Computed values

Ti3CTe3 (space group P21/m) / r²SCAN / minimum Ti–C interatomic distance 2.08 Å / minimum Ti–Te interatomic distance 2.66 Å
CdZnO2 (space group P3m1) / r²SCAN / E_above_hull 92 meV atom⁻¹ / cohesion energy 3.41 eV/atom / density ρ 6.26 g/cm3
ZrTiAs (space group No. 139) / r²SCAN / average QTAIM atomic volume of Zr 16.3 Å³ / average QTAIM atomic volume of Ti 12.8 Å³ / average QTAIM atomic volume of As 24.0 Å³
Ag3FeCl2F6 (space group C2/m) / r2SCAN+U / cell volume per atom 16.1 Å3/atom